{"formula": "Mg(BC4N4)2·2H2O", "sg": "#122", "xc": "r2SCAN+rVV10", "dE_g/dP [meV/GPa]": -114, "computed band-gap deformation potential dE_g/d ln V [eV]": 2.62, "computed direct band gap deformation potential ∂Eg,dir/∂ln V [eV]": 2.63, "bulk modulus [GPa]": 22.9}